Computed values

| crystal | space group | system | theory | remark | result |
|---|---|---|---|---|---|
| In$_4$S$_3$Se$_3$ | C2 | - | DFT (PBEsol) | - | elastic Debye temperature 220.8 K |
| Ca2Cu4ZnGa3 | P-4m2 | neutral Ga vacancy (5-fold site), 30-atom cell | r2SCAN meta-GGA | - | density of states within about 0.4 eV of the Fermi level 0.448 states/eV per atom |
| MgPb$_2$S$_2$Se | P3m1 | (11-20)-oriented surface, thickness t = 10.1 Å | r2SCAN meta-GGA | - | ionization energy 4.76 eV |
| WFe$_2$Ni | P4/mmm | substitutional Al on the Fe site ($\mathrm{Al_{Fe}}$), site fraction 1/16 | r2SCAN meta-GGA | - | lattice constant c 3.687 Å; mean distance from the doped site to its 12 nearest neighbours 2.605 Å; change in volume per atom 1.072 % |
| PtAgCuAl$_9$ | P4mm | substitutional Pb on the Al site ($\mathrm{Pb_{Al}}$) (site 9 of 9), site fraction 1/36 | DFT (PBEsol) | - | substitution energy 1.36 eV |
| RbNaMgO$_2$ | C2/c | (001)-oriented surface, thickness t = 4.6 Å | r2SCAN meta-GGA | - | electron affinity 1.52 eV |
| TiIr$_2$ | C2/m | substitutional Ag on the Ir site ($\mathrm{Ag_{Ir}}$) (next to 7 Ir and 5 Ti), site fraction 1/24 | r2SCAN+rVV10 | - | density of states within about 0.4 eV of the Fermi level 0.567 states/eV per atom |
| Ti$_6$Al$_2$O | P-3m1 | (10-10)-oriented surface, thickness t = 9.9 Å | r2SCAN meta-GGA | - | mean distance to the nearest neighbour 2.246 Å; distance between the film's outermost nuclei 8.495 Å; shortest distance between two atoms 2.035 Å |
| BaMgAu | P4/nmm | (100)-oriented surface, thickness t = 13.4 Å | vdW-DF3-opt1 | doubtful | density of states within about 0.2 eV of the Fermi level 0.830 states/eV per atom |
| Zr$_6$CO$_2$ | P-31m | - | LAK | doubtful: it includes the strain energy of another functional's geometry | formation energy -1.49 eV/atom |
| AuNi$_3$Sn$_3$ | Cm | (010)-oriented surface, thickness t = 6.0 Å | r2SCAN meta-GGA | - | calculated band gap 0.00 eV |
| Co$_7$Ag$_5$Cu$_2$ | P3m1 | substitutional Ni on the Co site ($\mathrm{Ni_{Co}}$) (site 1 of 7), 14.3% Ni doping | vdW-DF2 | - | density of states within about 0.4 eV of the Fermi level 0.777 states/eV per atom; spin polarisation near the Fermi level -60.80 %; net spin moment of the cell 10.81 μB; largest spin moment on one atom 1.736 μB |
| Cd5SSe3Te | R3m | (11-20) surface, 6.5 Å film | PBEsol+D3 | - | ionization energy 5.52 eV |
| Sr$_2$MnZnO$_2$S$_2$ | Cm | neutral Mn vacancy defect ($\mathrm{Vac_{Mn}}$), supercell size: 32 atoms | r2SCAN meta-GGA | - | largest shift of a host atom 0.366 Å |
| PdSnSe$_4$ | C2/m | neutral Sn on the Se site ($\mathrm{Sn_{Se}}$) (next to 1 Pd and 2 Sn), 36-atom supercell, elemental reference states | HSE06+D3(BJ) | doubtful: it includes the strain energy of another functional's geometry | formation energy 0.95 eV |
| CoNi3Al4 | Pmmm | - | TM | doubtful: the cells may be in different spin or electronic states, so their differences needn't come from the stated change | density of states within about 0.4 eV of the Fermi level 0.506 states/eV per atom |
| CdHgTe$_2$ | - | thin film exposing the (001) face, slab thickness of about 12 Å, indexed in the ordered cell, Te atoms nearest the surface replaced with S | HSE06 hybrid DFT | - | electron affinity 4.08 eV |
| Ti$_5$ReMo$_2$ | Pmm2 | - | PET-OMAD-S (machine-learned potential) | - | transverse speed of sound in a polycrystal 2.261 km/s; elastic Debye temperature 302.9 K |
| VNbO$_4$ | Cmm2 | (100)-oriented surface, thickness t = 6.6 Å | r2SCAN meta-GGA | doubtful: it includes the strain energy of another functional's geometry | surface energy 0.74 J/m2 |
| Ta4AuC2As | P-6m2 | Sb substituting for As, 1 in 4 | DFT (PBEsol) | - | substitution energy 1.60 eV |
| TiRh7 | Fm-3m | neutral Ti vacancy, 32-atom cell, Ti-rich | HSE06 hybrid DFT | doubtful: it includes the strain energy of another functional's geometry | formation energy 4.22 eV |
| AuCuSn$_2$ | P1 | - | HISS | - | density of states within about 0.4 eV of the Fermi level 0.312 states/eV per atom |
| Mg$_4$Rh$_5$Zn | P4/mmm | - | r2SCAN+SOC | - | density of states within about 0.2 eV of the Fermi level 0.564 states/eV per atom |
| IrCu | - | thin film exposing the (100) face, film thickness ~11 Å, {111}-oriented with respect to the parent cubic axes, Pt in place of the outermost Cu | DFT (PBEsol) | - | density of states within about 0.2 eV of the Fermi level 1.172 states/eV per atom |